First-principles data

Calculations on a V_O–N complex near the o-HfO2(100)/a-SiO2 interface (located 0.3 Å inside the orthorhombic HfO2 layer from interface 1) with HSE06 (remark: one site in one model; shallow levels aren't counted; the defect moves or rebonds away from this site; includes a wider rearrangement of the stack; a more oxidized form may be more stable) yield a stable charge with the Fermi level at the VBM of orthorhombic HfO2 of 5 e and a stable charge with the Fermi level at the CBM of orthorhombic HfO2 of -1 e.